First-principles data

PET-OMAD-S (machine-learned potential) gives ScPdZnAl (F-43m, #216) an energy of formation of -0.7 eV per atom.

PBEsol+D3(BJ) gives In2Al3GaN6 (Cm) an energy of formation of -1.0 eV per atom.

PET-MAD-S 1.6+D3(BJ) (machine-learned potential) gives ZrCl4 (P2/c) an energy of formation of -2.2 eV per atom. As measured, ZrCl4 (P2/c) has a formation enthalpy of -980.5 kJ/mol, or -2.032 eV/atom (single crystal, 298 K).

LDA predicts that Ba2TiSnO6 (P4/mmm, #123) (remark: doubtful: it includes the strain energy of another functional's geometry) has an energy of formation of -3.1 eV per atom.

PBEsol+D3(BJ) gives ordered Si1.5Sn0.5C (P321, #150) an energy of formation of 0.2 eV per atom.

PBEsol gives Ga2AlN2P (Cm) an energy of formation of -0.5 eV per atom.

MACE-MPA-0 (machine-learned potential) gives Mg3ZnHg2O6 (C2, #5) an energy of formation of -1.7 eV per atom.

r2SCAN+rVV10 gives a sheet of WReS3Te (P21/m) (1 layer) an energy of formation of -0.5 eV per atom.

PBEsol predicts that B32 sodium thallide has an energy of formation of -0.1 eV per atom. Experimentally, NaTl (Fd-3m) has a formation enthalpy of -37.6 kJ/mol, or -0.195 eV/atom (B32).

PBEsol gives Ti3Pt3Ge2Si (P3m1, #156) (remark: doubtful: it includes the strain energy of another functional's geometry) an energy of formation of -0.9 eV per atom.

PBEsol predicts that CsSbWO6 (Imma) has an energy of formation of -2.0 eV per atom.

WC predicts that In5GaAs5P (Pm, #6) (remark: doubtful: it includes the strain energy of another functional's geometry) has an energy of formation of -0.2 eV per atom.